non-crystalline In–Ga–Zn oxide with [In]:[Ga]:[Zn] = 1:3:2, Ga atom (bonded to 4 O at 1.84 to 1.88 Å), melt-quench model no. 7, without defects; r²SCAN (remark: such values missed their lab check; a learned potential made the glass); quadrupole coupling C_Q of ⁷¹Ga: -16.7 MHz; field-gradient asymmetry η: 0.77
a-InGaZnO4 (low density, 5.53 g/cc), Ga atom (bonded to 4 O at 1.83 to 1.88 Å), melt-quench model no. 8, without defects; LAK on r2SCAN geometries (remark: such values missed their lab check; a learned potential made the glass); quadrupole coupling C_Q of ⁷¹Ga: -10.5 MHz